We ran hybrid DFT (HSE06) on interstitial oxygen near the interface between amorphous HfO2 and the underlying amorphous InGa3Zn2O8 (distance to interface 1 = 0.7 Å, in a-HfO2, CN(O) = 1 at q = +2, CN(Hf) = 2 and CN(Zn) = 2 at q = -2) (remark: one site in one model; a metastable level; includes a wider rearrangement of the stack; not converged with the cell's size; this method missed its lab check; includes rebonding) and found that its mass-weighted distortion ΔQ (0/-1) is 6.2 amu^½ Å. When 2H-MoSe2 (P63/mmc) substitutionally doped with chlorine to 5.0×10²⁰ cm⁻³ (1.56% of the selenium sites) (bulk layered material, dopants in the neutral charge state, periodically repeated, pristine-host r2SCAN+rVV10 cell, 3m point symmetry at the dopant site, without SOC) is calculated with LAK on r2SCAN+rVV10 geometries (remark: not checked against measurements; another form is close in energy, and other methods may prefer it), the EV(doped) − EV(undoped) with the host cores aligned is -0.021 eV, the unfolded weight at the valence band edge Ev is 99 %, the atom-projected weight of Cl at the valence band edge EV is 0.1 %, the ΔEC on doping (host-core aligned) is -0.073 eV, the conduction-band-edge spectral weight after doping is 57 % and the Cl contribution to the conduction band minimum is 2.4 %.